First-principles data

formula; space group; theory; result
ordered Sb2Se2.625S0.375; P-1, #2; the study of doping limits (r²SCAN+rVV10, against HSE06's band edges); "n-type Fermi-level limit below EC 0.34 eV; p-type doping limit above the VBM 0.10 eV"
Bi3InSe6; R3m, #160; the study of doping limits (r²SCAN+rVV10, against HSE06's band edges); n-type Fermi-level limit below EC -0.09 eV
CsDyCdTe3; Cmcm; the study of doping limits (r²SCAN+rVV10, against HSE06's band edges); "n-type Fermi-level limit below EC 0.391 eV; p-type doping limit above the VBM -0.22 eV"
2H-barium nickelate; -; the study of doping limits (r²SCAN, against HSE06's band edges); n-type Fermi-level limit below EC -0.23 eV